Computed values

| formula | space group | case | functional | remark | E_surf [J/m2] | lab value |
|---|---|---|---|---|---|---|
| titanium tin sulfide TiSnS4 | Imma | (110) surface, slab thickness = 5.1 Å | PET-OMat-S (machine-learned potential) | - | 0.25 | - |
| RuCoAl | I4mm | (100) surface, 7.1 Å film | MACE-MPA-0 (machine-learned potential) | - | 2.44 | - |
| InGaSb2 | P3m1 | (11-20) surface, 8.9 Å film | DFT (LDA) | - | 0.50 | - |
| YNbN2S(11-20) slab | P-6m2 | slab thickness = 7.3 Å | DFT-PBEsol | - | 0.91 | - |
| Ni2SbTe2(11-20) slab | P63/mmc | slab thickness = 3.9 Å | MACE-MPA-0 (machine-learned potential) | - | 0.57 | - |
| gamma-copper(I) chloride(110) slab | - | slab thickness = 5.8 Å | PET-MAD-S 1.6 (machine-learned potential) | doubtful: the cells may differ in a second way, such as a distortion that only some of them made, so their differences needn't come from the stated change | 0.01 | - |
| Heusler Co2FeGe | Fm-3m | (110) surface, 4.0 Å film | DFT-PBEsol | - | 1.98 | - |
| NiAuSn2 | P-3m1 | (11-20) surface, 10.4 Å film | RPBE | doubtful: it includes the strain energy of another functional's geometry | 0.68 | - |
| ordered CsO3Br0.5Cl0.5(010) slab | Cm | slab thickness = 9.6 Å | MACE-MPA-0 (machine-learned potential) | - | 0.18 | - |
| MoSi2-type AlAu2(001) slab | - | slab thickness = 8.8 Å | DFT-PBEsol | - | 1.40 | - |
| 6H-ZnS | P63mc | (10-10) surface, 7.6 Å film | PBE+D4 | doubtful: it includes the strain energy of another functional's geometry | 1.01 | - |
| ordered Ta0.5Nb0.5As0.5P0.5(010) slab | Imm2 | slab thickness = 5.1 Å | DFT (r2SCAN) | doubtful: it includes the strain energy of another functional's geometry | 2.68 | - |
| ReSTe(001) slab | F-43m | slab thickness = 15.2 Å | PET-MAD-S 1.6 (machine-learned potential) | - | 0.59 | - |
| RuAg2 intermetallic | Fm-3m | (111) surface, slab thickness = 14.4 Å | DFT-PBE | - | 0.81 | - |
| rock-salt LiCl | Fm-3m | (110) surface, 9.0 Å film | MS2 | doubtful: it includes the strain energy of another functional's geometry | 0.38 | - |
| Al2NP(11-20) slab | P3m1 | slab thickness = 3.5 Å | DFT (LDA) | - | 0.58 | - |
| CuAl2-type Ta2Ni | I4/mcm | (101) surface, 9.6 Å film | PET-OMat-S (machine-learned potential) | - | 2.63 | - |
| rhombohedral indium oxide(0001) slab | - | slab thickness = 9.8 Å | DFT-PBEsol | doubtful: it includes the strain energy of another functional's geometry | 1.11 | - |
| ordered Ga0.5Al0.5N(11-20) slab | R3m | slab thickness = 6.3 Å | PET-MAD-S 1.6 (machine-learned potential) | - | 2.22 | - |
| hexagonal PtSn(10-10) slab | - | slab thickness = 3.6 Å | DFT-PBEsol | - | 1.09 | - |
| VPt3 intermetallic | Pm-3m | (111) surface, slab thickness = 9.0 Å | DFT-PBE | - | 1.70 | - |
| magnesium zinc mercury telluride MgZnHgTe3 | Imm2 | (100) surface, slab thickness = 11.2 Å | DFT (LDA) | doubtful: it includes the strain energy of another functional's geometry | 0.36 | - |
| Pd2Cu3 intermetallic | R-3m | (10-11) surface, slab thickness = 4.7 Å | DFT-PBE | - | 1.58 | - |
| CoAgAl2 intermetallic | P4/mmm | (110) surface, slab thickness = 4.0 Å | DFT (LDA) | doubtful: it includes the strain energy of another functional's geometry | 1.92 | - |
| titanium tungsten carbide TiWC2 | R-3m | (11-20) surface, slab thickness = 7.6 Å | r2SCAN+rVV10 | doubtful: it includes the strain energy of another functional's geometry | 3.63 | - |
| L10 PtPd(110) slab | P4/mmm | slab thickness = 13.6 Å | PET-OMat-S (machine-learned potential) | - | 1.75 | - |
| WMoGe2Si2 | Amm2 | (010) surface, 4.6 Å film | PET-OMat-S (machine-learned potential) | - | 1.66 | - |
| rock-salt indium nitride(110) slab | - | slab thickness = 11.5 Å | DFT-PBE | - | 1.39 | - |
| ordered Ba0.5Sr0.5PtSb3(110) slab | Amm2 | slab thickness = 5.3 Å | DFT-PBE | - | 0.21 | - |
| Si3CGe2(11-20) slab | P3m1 | slab thickness = 5.5 Å | SevenNet-l3i5 (machine-learned potential) | - | 0.52 | - |
| beta-silicon nitride(0001) slab | - | slab thickness = 5.9 Å | DFT-PBEsol | doubtful: it includes the strain energy of another functional's geometry | 2.77 | Si3N4 (phase not stated): mean surface energy = 1.8 J/m² (powder, clean, not oxidised) |
| strontium tin phosphide SrSnP | P4/nmm | (100) surface, slab thickness = 10.8 Å | DFT-PBEsol | - | 0.75 | - |